B3LYP-D4/C-PCM run on second transition state in the aqueous cleavage of the Si-H bond of Si(SiH3)3-H (a cluster model of silicon) by HF, 4 further explicit waters, etchant at 1 mol/L, associative path; at this point: Si-H breaks and H transfer finished: d(Si–H) for the bond to the leaving group = 1.866 Å, imaginary frequency (absolute value) = 792 cm-1
HISS run on wurtzite AlN [P6₃mc, #186], substitutional C on the Al site, M_tot = 1 μ_B at q = -2, M_tot = 0 μ_B at q = -3, metastable state at q = -3 (remark: it has rearranged away from the named sites; one charge is never the lowest (negative U); one vibration describes it poorly; such barriers missed their lab check, and real ones can be far lower) finished: classical electron trapping barrier from configuration-coordinate potential energy curves, defect charge -2 before capture = 0.90 eV, non-radiative electron-capture barrier by Marcus theory, starting from charge state -2 = 0.08 eV, nonradiative hole capture barrier in the Marcus approximation, charge state -3 before capture = 2.11 eV
RPBE + a Boltzmann size-effect model run on Lu₂Au₂In [P4/mbm, #127], (101) single crystal, transport along [010], fully diffuse surface scattering (p = 0) (remark: not checked against measurements; its bulk resistivity comes from a calculation that missed its lab check; the phonons aren't converged; the lattice has imaginary phonons at 295 K in one or more functionals) finished: square-wire resistivity at 295 K and 5 nm linewidth = 90.0 μΩ·cm, square-wire resistivity at 295 K and 10 nm linewidth = 72.4 μΩ·cm, square-wire resistivity at 295 K and 20 nm linewidth = 63.5 μΩ·cm
PBEsol run on Ta [Im-3m], Fe on Ta's site at the 1/2⟨111⟩ screw dislocation, Burgers vector 1/2⟨111⟩, line along ⟨111⟩, one defect per 8.5 Å of line (remark: the same calculation in r2SCAN missed its lab check; only the best place tried, as it's hardly bound or is repelled) finished: binding energy to the dislocation (positive = attractive) = 0.01 eV
RPBE run on diffusion of the pair of substitutional Mo and a vacancy on Si sites along the (011) twin boundary in MnP-type NiSi (remark: not checked against measurements) finished: defect formation energy at the boundary minus that of the same defect in bulk NiSi = -0.53 eV
DD-PBE0 + transition-state theory with r2SCAN prefactors run on interstitial hydrogen in amorphous indium–gallium–tin–zinc oxide, In:Ga:Sn:Zn = 2:1:1:2 (remark: a learned potential made the glass; the activation energy is too high, to judge by measurements on In-Ga-Zn oxides) finished: sample-to-sample standard deviation of the diffusion activation energy, charge +1, 100–400 °C = 0.22 eV
harmonic transition-state theory on RPBE//rev-vdW-DF2 run on surface dissociation step AlClF* + * → AlCl* + F* on Al/Ru-terminated RuAl(110) finished: lg(k_fwd/s⁻¹) at 200 °C = 6.4, lg(k_fwd/s⁻¹) at 300 °C = 7.5, lg(k_fwd/s⁻¹) at 400 °C = 8.3, log10 of the reverse rate coefficient in s⁻¹ per surface site at 300 °C, for unit coverages of the reacting species = 12.7
r2SCAN+rVV10 run on α-cristobalite SiO2(101) with 4.9 single silanols per nm², band of the O-H stretch of weakly hydrogen-bonded OH bonded to Si (the higher in wavenumber of 2 such; 2 modes per cell) at the reacting site after the step O-Ru(C5H5)* + HCOOH → O-Ru(O2CH)* + CpH (earlier: RuCp2 binds at O-H and loses Cp as CpH), 1.6 nm² cell (remark: such values missed their lab check in r2SCAN+rVV10; the product may have lower forms) finished: intensity-weighted mean harmonic frequency = 3751 cm-1, harmonic wavenumber ν̃ of the deuterated analogue (D instead of H) = 2732 cm-1